Calculated properties

## NbO₂, ultrathin sheet, uniaxial strain of +1.6% parallel to the shortest primitive vector
rev-vdW-DF2 results
theoretical band gap E_g: 0.00 eV